Computed values

Within DFT-HSE06, InHfRuO6 (P42nm) is found to have a calculated band gap of 2.11 eV.
CuCr5Se8 (F-43m) was studied in DFT-HSE06, where its calculated band gap equals 0.00 eV.
Li4MgPoO6 (C2) was studied in DFT-HSE06, where its calculated band gap equals 3.46 eV.
Within DFT-HSE06, PdZrF6 (Fm-3m) is found to have a calculated band gap of 4.53 eV.
Sr2FeRhO6 (Fm-3m) was studied in r²SCAN+U, where its calculated band gap equals 0.00 eV.
C13H6F5NO2 (P-1) was studied in DFT-HSE06, where its calculated band gap equals 3.56 eV.
Within DFT-HSE06, Y3Mn2Sb3O14 (R-3m) is found to have a calculated band gap of 2.53 eV.
Within DFT-r2SCAN, Nb2Pd4Au3 (C2/m) is found to have a calculated band gap of 0.00 eV.